Within transition-state theory on rev-vdW-DF2//r2SCAN+rVV10 (no better than guessing on published processes), the initial uptake of tricarbonyl(trimethylenemethane)ruthenium with no inhibitor on bare Ru(0001) versus β-Si3N4(0001) with 6.0 Si-H and 6.0 NH per nm² (at 10 Pa precursor) (remark: this method missed its lab check on sticking probabilities; first steps on ideal surfaces, not a film's selectivity; this approach missed its lab check on selectivity; uptake on H-terminated Si3N4 is rough; uptake on Ru(0001) may be too high) is found to have an uptake rate ratio, Ru(0001) versus H-terminated Si3N4 (log10), at 150 °C of 20.8, an uptake rate ratio, Ru(0001) versus H-terminated Si3N4 (log10), at 250 °C of 17.9 and an uptake rate ratio, Ru(0001) versus H-terminated Si3N4 (log10), at 350 °C of 15.9.